DFT results

| formula | space group | case | method | remark | net magnetic moment μ [μB/atom] |
|---|---|---|---|---|---|
| orthorhombic Mn2ZrWO8 | Cmmm | (010) face, 7.0 Å slab | HSEsol | not the ground state | 0.67 |
| Co2P2O7 | C2/m | - | r²SCAN+rVV10 | - | 0.55 |
| orthorhombic RuCo4Al2Si3 | Amm2 | - | MS-B86bl | - | 0.25 |
| cubic Cs2TlRuF6 | Fm-3m | - | r²SCAN+D3(BJ)-ATM | - | 0.10 |
| orthorhombic HfTiV2O8 | Cmmm | - | HSE | - | 0.17 |
| Y4RuCu3 | - | (110) thin film, thickness ≈ 7 Å, Mn substituted for the outermost Cu | GGA-PBEsol | - | 0.83 |
| cubic MnIr3 | Pm-3m | (111) face, 8.7 Å slab | r²SCAN | - | 0.77 |
| trigonal CoAg | P3m1 | (11-20) face, 4.0 Å slab | HSE12 | doubtful: the cells may be in different spin or electronic states, so their differences needn't come from the stated change | 1.07 |
| trigonal Mg2NiO3 | P-3m1 | (11-20) face, 4.5 Å slab | r²SCAN | - | 0.22 |
| orthorhombic ErSeI | Pmmn | nanosheet, 2L | rVV10 | not the ground state | 0.99 |
| K2VBr6 | C2/m | (001) surface, 17.8 Å film | GGA-PBEsol | - | 0.11 |
| Mn6FeCo5 | Immm | (001) surface, 11.9 Å film | GGA-PBEsol | - | 1.89 |
| monoclinic Pt6Ni2Al | C2/m | (100) face, 8.1 Å slab | r²SCAN+rVV10 | - | 0.42 |
| trigonal CoPtCu4 | P-3m1 | (11-20) face, 7.8 Å slab | GGA-PBEsol | - | 0.27 |
| Co2NiAg | I4/mmm | - | GGA-PBEsol | - | 0.99 |
| cubic MnCdAl4O8 | F-43m | - | LDA+U | - | 0.36 |
| V3Se4 | P63/m | (0001) surface, 8.3 Å film | DFT-LDA | doubtful: the result may owe much to the strain of another method's geometry | 0.90 |
| CoAgAl5 | Cm | - | SOGGA11 | - | 0.07 |
| Sr2IrNiO6 | I4/m | (100) surface, 10.9 Å film | HSE | - | 0.30 |
| TmVO4 | I41/amd | (100) surface, 3.5 Å film | r²SCAN | - | 0.33 |
| monoclinic K2IrBr6 | C2/m | (001) face, 11.9 Å slab | r²SCAN | - | 0.11 |
| triclinic W2Mo2Co | P1 | - | r²SCAN | - | 0.44 |
| BaSrCuGe | - | (11-20) film, about 9 Å thick (on the ordered crystal's own axes), with La for the outermost Ba | SOGGA | - | 0.07 |
| monoclinic Co3In2O8 | C2/m | - | HSE12 | - | 0.08 |
| CaCoSb2 | P4/nmm | (101) surface, 7.8 Å film | GGA-PBEsol | - | 0.00 |
| Hf4Se | - | (100) film, about 8 Å thick, with Ti for the outermost Hf | GGA-PBEsol | - | 0.26 |
| Fe3PtNi2 | P4/mmm | (110) surface, 5.5 Å film | DFT-LDA | - | 1.79 |
| InNiO3 | R3c | (11-20) surface, 7.8 Å film | r²SCAN | - | 0.20 |
| La6AlCrO2 | Fm-3m | - | r²SCAN | doubtful: two programs disagree under PBEsol | 0.39 |
| Li2EuGeS4 | I-42m | - | optPBE-vdW | - | 0.87 |
| Ni3Cu | P4/mmm | (110) surface, 3.5 Å film | mBEEF | - | 0.57 |
| rhombohedral NaSmSe2 | R-3m | - | optPBE-vdW | - | 1.25 |